Computed values

Crystal & Symmetry & Case & Theory & c-axis phonon thermal conductivity κ_ph at T = 450 K (Boltzmann transport equation, r²SCAN meta-GGA) [W m⁻¹ K⁻¹] \\
\hline
zinc-blende AlAs & F-43m & temperature: 450 & r2SCAN+rVV10 & 58.66 \\